DFT results

Formula	System	Method	Remark	⁶⁷Zn quadrupolar coupling constant C_Q [MHz]	η<sub>Q</sub>
amorphous InGaZnO4 (cooled at 3 K/ps)	Zn atom (bonded to 4 O; 2.12 Å from the defect) at an O vacancy (charge +2; the missing O was bonded to 1 Ga and 2 Zn; nearest metals Ga at 2.0 Å, Zn at 2.1 Å, Zn at 2.7 Å, Ga at 3.1 Å and Ga at 3.1 Å)	DFT-r2SCAN	such values missed their lab check; a learned potential made the glass; the structure isn't a minimum in HSE06; includes a lasting rearrangement of the glass; the sign means little, as η is near 1	14.5	0.98
amorphous In-Zn oxide (In:Zn = 1:2)	Zn atom (bonded to 4 O and 1 H; to 5 O without the defect; 1.98 Å from the defect) at an O vacancy holding one H (charge -1; as H on metal; the missing O was bonded to 1 In and 2 Zn; nearest metals Zn at 1.8 Å, Zn at 2.0 Å, In at 2.2 Å, In at 3.2 Å and Zn at 3.3 Å)	DFT-r2SCAN	such values missed their lab check; a learned potential made the glass; it may ionize in a larger cell; metals trap two of the electrons, and in HSE06 such forms are almost never as stable as charge +1	-10.0	0.36